Simulation summary

1. rhombohedral YOF (R-3m), Er on Y's site: DFT (r2SCAN) (remark: this charge state isn't settled; may be far off, from a poor partition) Bader charge of the Er atom in charge state +2 2.28 e